{"formula": "Cr2Mg2O7", "sg": "C2/m", "case": "(110) surface, 4.9 Å thick layer", "xc": "r2SCAN", "work function [eV]": 5.35}